Zn₂MgP₂(112̄0) [P3̄m1] (9.8 Å slab) was studied in HISS, where its electron affinity χ equals 3.60 eV.
niobium-germanium (Nb₃Ge) [Cmcm] was studied in HSE12s, where its average DOS within approximately ±0.4 eV of the Fermi level equals 0.508 states/eV per atom.
A (110) film of K2NaZnF6 (about 9 Å thick) was studied in BEEF-vdW, where its work function φ equals 7.95 eV.
TiCaSb₂(112̄0) [R3m] (8.1 Å slab) was studied in DFT-PBEsol, where its surface formation energy equals 0.81 J m⁻².
Within DFT-HSE06, Ni₂MgSi₂ [I4/mmm] (remark: doubtful: it includes the strain energy of another functional's geometry) is found to have a formation energy per atom of -0.39 eV atom⁻¹.
SnAu₂SrS₄(1 0 0) [I222] (12.9 Å slab) was studied in PBEsol+D3(BJ), where its calculated minimum direct band gap equals 1.546 eV.
SrNi2Mg3 [P6/mmm] was studied in DFT-HSE06, where its V/N equals 20.8 Å³ per atom.
CuRhYLa(1 1 0) [F4̄3m] (7.4 Å slab) was studied in r2SCAN+SOC, where its surface formation energy equals 0.99 J m⁻².
Within DFT-r2SCAN, V_Nb× (next to 6 Mo and 2 Rh) in RhMo₅Nb₆ [C2/m] (24-atom supercell) is found to have a mean outward relaxation of the nearest neighbours around the defect of -0.005 Å and a maximum atomic displacement in the host lattice of 0.072 Å.
Within DFT-HSE06, Al_Co in B20 cobalt monosilicide [P2₁3] (6.25% Al substitution) is found to have a calculated E_LUMO − E_HOMO of 0.000 eV.
Rbᵢ× in KRbSe₅ [Cm] (28-atom supercell) was studied in TASK, where its calculated E_LUMO − E_HOMO equals 0.000 eV.
In₃Sc₂ [P4/m] was studied in SevenNet-0 (machine-learned potential), where its isotropic shear modulus μ (Hill approximation) equals 14.28 GPa, its isotropic Young's modulus in the Voigt–Reuss–Hill (VRH) scheme equals 39.95 GPa, its C11 equals 76.31 GPa, its C12 equals 53.43 GPa, its C13 equals 64.76 GPa and its C33 equals 86.36 GPa.
AgAs₂ [P2₁/c] was studied in DFT-PBEsol, where its conduction-band effective mass equals 0.17 m0.
Within DFT-PBEsol, Ru_Sn× in SnIrRuTi [I4̄m2] (32-atom supercell) is found to have an average DOS within approximately ±0.4 eV of the Fermi level of 0.423 states/eV per atom.
Within v2-sregTM, the (100) surface of Zr4CoNi [I422] (9.5 Å film) is found to have a work function φ of 2.87 eV.
Within DFT-HSE06, sodium carbonate (Na₂CO₃) [P6₃/mmc] is found to have a calculated E_g of 4.99 eV.